Simulation summary

Compound, Space group, Functional, Result
Co5PtAl6, Cmmm, r²SCAN, "plasma frequency ωp 4.37 eV; rms Fermi velocity ⟨v_F²⟩^(1/2) 6.43 ×10⁵ m/s; ρ0λ product 17.2 ×10⁻¹⁶ Ω m²; ħω_p,min 2.86 eV; maximum plasma frequency 5.07 eV; ρλ product along the best axis 12.5 ×10⁻¹⁶ Ω m²"
La2NiTiS5, Cmc21, r²SCAN, "plasma frequency ωp 0.25 eV; rms Fermi velocity ⟨v_F²⟩^(1/2) 1.36 ×10⁵ m/s; ħω_p,min 0.20 eV; maximum plasma frequency 0.30 eV; ρλ product along the best axis 810 ×10⁻¹⁶ Ω m²; current spin polarisation P 49 %"
Sc3ZrBi2, P-4m2, r²SCAN, "plasma frequency ωp 2.40 eV; rms Fermi velocity ⟨v_F²⟩^(1/2) 2.52 ×10⁵ m/s; ρ0λ product 22.7 ×10⁻¹⁶ Ω m²; ħω_p,min 0.92 eV; maximum plasma frequency 2.86 eV; ρλ product along the best axis 16.1 ×10⁻¹⁶ Ω m²"
TiNb2Ir, P42/mmc, r²SCAN, "plasma frequency ωp 3.92 eV; rms Fermi velocity ⟨v_F²⟩^(1/2) 4.16 ×10⁵ m/s; ρ0λ product 14.4 ×10⁻¹⁶ Ω m²; ħω_p,min 3.68 eV; maximum plasma frequency 4.35 eV; ρλ product along the best axis 11.9 ×10⁻¹⁶ Ω m²"
Mg3Au5, Cmmm, r²SCAN, "plasma frequency ωp 6.95 eV; rms Fermi velocity ⟨v_F²⟩^(1/2) 11.2 ×10⁵ m/s; ρ0λ product 11.8 ×10⁻¹⁶ Ω m²; ħω_p,min 6.55 eV; maximum plasma frequency 7.25 eV; ρλ product along the best axis 11.3 ×10⁻¹⁶ Ω m²"
Zr6TiRh5, Immm, r²SCAN, "plasma frequency ωp 3.29 eV; rms Fermi velocity ⟨v_F²⟩^(1/2) 3.05 ×10⁵ m/s; ρ0λ product 15.1 ×10⁻¹⁶ Ω m²; ħω_p,min 2.92 eV; maximum plasma frequency 3.73 eV; ρλ product along the best axis 12.6 ×10⁻¹⁶ Ω m²"
NiCo3Se4, P-43m, r²SCAN, plasma frequency ωp 0.79 eV; rms Fermi velocity ⟨v_F²⟩^(1/2) 1.28 ×10⁵ m/s; ρ0λ product 105 ×10⁻¹⁶ Ω m²
BaAgInSn2, I-4m2, r²SCAN, "plasma frequency ωp 2.76 eV; rms Fermi velocity ⟨v_F²⟩^(1/2) 6.35 ×10⁵ m/s; ρ0λ product 44.2 ×10⁻¹⁶ Ω m²; ħω_p,min 2.47 eV; maximum plasma frequency 2.89 eV; ρλ product along the best axis 41.3 ×10⁻¹⁶ Ω m²"
AgRh2F12, P-1, r2SCAN+rVV10, "plasma frequency ωp 0.36 eV; rms Fermi velocity ⟨v_F²⟩^(1/2) 0.74 ×10⁵ m/s; ρ0λ product 313 ×10⁻¹⁶ Ω m²; ħω_p,min 0.20 eV; maximum plasma frequency 0.53 eV; ρλ product along the best axis 158 ×10⁻¹⁶ Ω m²"
CaCo4As2, P42/mnm, r²SCAN, "plasma frequency ωp 3.04 eV; rms Fermi velocity ⟨v_F²⟩^(1/2) 2.73 ×10⁵ m/s; ρ0λ product 17.3 ×10⁻¹⁶ Ω m²; ħω_p,min 2.51 eV; maximum plasma frequency 3.89 eV; ρλ product along the best axis 12.5 ×10⁻¹⁶ Ω m²"
MnCu4Au, Cmmm, r²SCAN, "plasma frequency ωp 5.29 eV; rms Fermi velocity ⟨v_F²⟩^(1/2) 6.42 ×10⁵ m/s; ρ0λ product 12.0 ×10⁻¹⁶ Ω m²; ħω_p,min 5.13 eV; maximum plasma frequency 5.45 eV; ρλ product along the best axis 11.1 ×10⁻¹⁶ Ω m²"
Y2Pd2Sn, C2/c, r²SCAN, "plasma frequency ωp 2.18 eV; rms Fermi velocity ⟨v_F²⟩^(1/2) 3.13 ×10⁵ m/s; ρ0λ product 35.7 ×10⁻¹⁶ Ω m²; ħω_p,min 1.80 eV; maximum plasma frequency 2.65 eV; ρλ product along the best axis 25.4 ×10⁻¹⁶ Ω m²"
Pd12Pt3In, P4/mmm, r²SCAN, "plasma frequency ωp 4.40 eV; rms Fermi velocity ⟨v_F²⟩^(1/2) 2.91 ×10⁵ m/s; ρ0λ product 9.52 ×10⁻¹⁶ Ω m²; ħω_p,min 3.53 eV; maximum plasma frequency 4.77 eV; ρλ product along the best axis 8.14 ×10⁻¹⁶ Ω m²"
Zr2CN, R-3m, r²SCAN, "plasma frequency ωp 6.46 eV; rms Fermi velocity ⟨v_F²⟩^(1/2) 8.97 ×10⁵ m/s; ρ0λ product 10.9 ×10⁻¹⁶ Ω m²; ħω_p,min 6.36 eV; maximum plasma frequency 6.52 eV; ρλ product along the best axis 10.8 ×10⁻¹⁶ Ω m²"
Ti4WC5, R-3m, r²SCAN, "plasma frequency ωp 3.98 eV; rms Fermi velocity ⟨v_F²⟩^(1/2) 5.63 ×10⁵ m/s; ρ0λ product 18.6 ×10⁻¹⁶ Ω m²; ħω_p,min 3.85 eV; maximum plasma frequency 4.05 eV; ρλ product along the best axis 17.5 ×10⁻¹⁶ Ω m²"
BaSnSb2, I4/mcm, r2SCAN+rVV10, "plasma frequency ωp 1.54 eV; rms Fermi velocity ⟨v_F²⟩^(1/2) 4.51 ×10⁵ m/s; ρ0λ product 102 ×10⁻¹⁶ Ω m²; ħω_p,min 1.43 eV; maximum plasma frequency 1.75 eV; ρλ product along the best axis 85.8 ×10⁻¹⁶ Ω m²"